Computed values

r²SCAN predicts that the (211) surface plane of tetragonal NaLi₃GeO₄ [I4/m] has a surface energy per unit area of 0.91 J/m^2.
r2SCAN+rVV10 predicts that La3CuSi2 [Pnma] (no spin) has a crystal density of 5.87 g/cm3, an E_coh of 5.04 eV/atom and a N(E_F) of 0.546 per eV per atom.
r2SCAN+rVV10 predicts that tetragonal TbCd₂Sn [P4/mmm] (remark: 4f moments left out) has a magnetization M of 0.00 Bohr magnetons per atom.
the study of a defect (r2SCAN, against HSE06's band edges) gives germanium substituting for selenium in orthorhombic Bi₄O₄Se₃ [Amm2] an energy of formation of the defect with the Fermi energy at the gap centre, in the growth limit that favours it of 3.69 eV and a defect formation energy at mid-gap on the lowest-energy site under the most favorable growth conditions of 3.60 eV.
r²SCAN gives rhombohedral CaSc₁₇B₃₆ [R3̄m] an atomic volume of 10.2 Å3/atom.
r²SCAN predicts that trigonal Ti₃Tc₂Al [P3̄m1] has a magnetization M of 0.00 Bohr magnetons per atom.
r2SCAN+rVV10 gives orthorhombic BaZn₃ [Pmmn] a bulk modulus B_0 of 43 GPa.
r2SCAN+rVV10 gives monoclinic Ge₂SiS₆ [C2/c] a formation energy from the elements of -0.47 eV/atom.
r²SCAN predicts that the (2-10) surface of Co2Ni13 [P-1] has an electron work function of 4.92 eV.
DD-r2SCANH with spin-orbit coupling gives beta-Mg₃Sb₂ a bandgap difference (lowest direct − fundamental, DD-r2SCANH) of 0.00 eV.
r²SCAN predicts that rhombohedral Dy₂CuAl₃ [R3̄m] has a crystal density of 6.83 g/cm3, an energy relative to the most stable decomposition products of 25 meV/atom and a N(E_F) of 0.56 per eV per atom.
r2SCAN+rVV10 predicts that the (111) surface plane of damiaoite (PtIn₂) has an electron work function of 4.27 eV.
r²SCAN gives orthorhombic Pt₂Ge₃ [Pnma] a crystal density of 11.47 g/cm3, an energy relative to the most stable decomposition products of -26 meV/atom, an E_coh of 5.00 eV/atom and a N(E_F) of 0.21 per eV per atom.
r2SCAN, harmonic predicts that monoclinic Zr₂Se₃ [C2/m] has a lowest Γ-point optical phonon frequency (r2SCAN, negative if imaginary) of 61 1/cm, a max. phonon frequency at q = 0 (r2SCAN, without NAC) of 259 1/cm, a lowest r2SCAN phonon frequency at zone-boundary points q = G/2 (negative if imaginary) of -68 1/cm, a frequency of the most unstable phonon mode from r2SCAN (negative, or 0 if all modes are stable) of -68 1/cm and a maximum phonon wavenumber at the r2SCAN level of 259 1/cm.
revTPSS gives tetragonal LaZn₁₁ [I4₁/amd] a crystal density of 7.75 g/cm3 and a N(E_F) of 0.25 per eV per atom. In experiments on it, the density is 7.27 g/cm³ (BaCd11 type, X-ray density, X-ray powder diffraction).
r²SCAN predicts that the (213̄1) surface plane of hexagonal Er₃CuAu₂Al₃ [P6̄2m] has a surface energy per unit area of 1.45 J/m^2.
HSE06 gives monoclinic BaSr₂Sn₃O₉ [C2] a formation energy from the elements of -2.26 eV/atom.
r2SCAN+rVV10 gives orthorhombic La₃AlC₃ [Pmma] a magnetization M of 0.00 Bohr magnetons per atom.
r²SCAN gives the (100) surface plane of okayamalite (Ca₂SiB₂O₇) a surface energy per unit area of 0.95 J/m^2.
r2SCAN+rVV10 gives monoclinic CaTe₂O₅ [P2₁/c] a crystal density of 4.72 g/cm3, an energy relative to the most stable decomposition products of 0 meV/atom and an E_coh of 4.49 eV/atom.
r²SCAN predicts that monoclinic Sc₁₆MgCo₂₄Ir₇ [C2/m] has a crystal density of 8.37 g/cm3, an energy relative to the most stable decomposition products of 50 meV/atom, an E_coh of 5.22 eV/atom and a N(E_F) of 0.63 per eV per atom.
r2SCAN+rVV10 gives orthorhombic Rb₃BiBr₆ [Pnma] a calculated VBM–CBM gap of 3.56 eV.
HSE06 gives rhombohedral NaIrSe₂ [R3̄m] a calculated VBM–CBM gap of 1.76 eV.
r²SCAN predicts that monoclinic NaCuTe₂ [P2₁/c] has a crystal density of 4.76 g/cm3, an energy relative to the most stable decomposition products of 83 meV/atom and an E_coh of 2.79 eV/atom.
r²SCAN gives the (021) surface of Ga7Nb8BO32 [Cm] a surface energy per unit area of 0.84 J/m^2.
r²SCAN predicts that a neutral vacancy on the silver sublattice in monoclinic Ag₂HgSe₂ [P2₁/c] has a ΔM_tot per vacancy of 0.00 Bohr magnetons.
BEEF-vdW, on RPBE's structures predicts that the (0001) surface of AlB2-type TaB2 [P6/mmm] (slab: large) has an adsorption energy ΔE_O calculated with the BEEF-vdW functional of -2.33 eV.
r²SCAN gives monoclinic Sc₃HfO₆ [P2₁/m] a magnetization M of 0.00 Bohr magnetons per atom.
r²SCAN predicts that Hf2MoPd [P4/mmm] has a bulk modulus B_0 of 164 GPa.
r²SCAN predicts that tetragonal Yb₂AlSi₂ [P4/mbm] has an elongation of the Wulff shape of 1.18, a flatness of the minimum-surface-energy crystal shape of 1, a Wulff area fraction of the main facet family of 45 %, an average surface energy of the equilibrium crystal shape of 1.205 J/m^2, a formation energy ΔE_f for a 5 nm crystallite of -0.458 eV/atom and a sphericity of the equilibrium crystal shape of 0.94.
r2SCAN+U predicts that MnTi5Nb18O36 [P3] has a bulk modulus B_0 of 158 GPa.
HSE06 gives tetragonal KInTe₂ [I4/mcm] a calculated VBM–CBM gap of 1.81 eV.